Simulation summary

baddeleyite-type hafnium oxide, C atom occupying an O lattice site complexed with a Ta atom occupying a Hf lattice site (CO–TaHf), charge +3, on the O site with 3 Hf at 2.04 to 2.14 Å, atom: O with 1 C at 1.52 Å, 1 Ta at 2.11 Å and 2 Hf at 2.33 to 2.51 Å, 1.5 Å from the defect
functional: HSE06 ΔSCF on r²SCAN geometries
remark: such values missed their lab check
O 1s binding energy shift with respect to the corresponding site in the pristine bulk: 2.34 eV
O 1s core-level binding energy shift relative to the average over O sites in the perfect crystal: 2.08 eV

clean hexagonal La2O3(0001), surface O atom (bonded to 4 La; 0.6 Å below the adsorbate-free surface's top heavy atom) beside intact adsorbed pyridine, coverage 0.83 × 10¹⁴ cm⁻²
functional: HSE06 ΔSCF on r²SCAN+rVV10 geometries
remark: its lab check passed, but had no case like this; the substrate's O line converged slowly; a little less sure, as it converged slowly
binding energy offset of the oxygen 1s photoemission peak from the substrate's own peak: -0.15 eV

hafnon (hafnium silicate), Ti atom occupying a Hf lattice site complexed with a Hf vacancy (TiHf–VHf), charge -2, atom: O with 1 O at 1.49 Å, 1 Si at 1.71 Å and 1 Hf at 2.32 Å, 2.3 Å from the defect
functional: r²SCAN ΔSCF
remark: such values missed their lab check
O 1s core-level shift relative to the perfect crystal: 1.83 eV
initial-state component of the oxygen 1s XPS chemical shift, referenced to the defect-free host: 2.06 eV
final-state relaxation contribution to the O 1s BE shift from the perfect-lattice value: -0.23 eV